Simulation summary

According to PW6B95-D3(BJ)//ωB97X-D3(BJ), the gas-phase reaction of Ru(CH2CHCH2)2 with NH3 giving the oxidative-addition product RuH(CH2CHCH2)2(NH2) (remark: the same calculation in ωB97M-V missed its lab check on activation energies) has an activation enthalpy at 298 K (from separated reactants, singlet path) of 22.3 kJ/mol.